First-principles data

B<sub>2</sub>GeMgO<sub>6</sub> (No. 148), neutral oxygen monovacancy
functional: r2SCAN with the RPA's correction
formation energy of a neutral O vacancy including the random phase approximation correction: 6.12 eV

O<sub>8</sub>PbSn<sub>3</sub> (No. 10), neutral oxygen monovacancy
functional: r2SCAN+rVV10 with the RPA's correction
formation energy of a neutral O vacancy including the random phase approximation correction: 3.27 eV

IrNiO<sub>4</sub> (No. 65), neutral oxygen monovacancy
functional: r2SCAN with the RPA's correction
formation energy of a neutral O vacancy including the random phase approximation correction: 2.44 eV